Computed values

compound  space group  theory  shear modulus [GPa]  Young's modulus [GPa]
TiCu3Au  Cm  LDA  56  153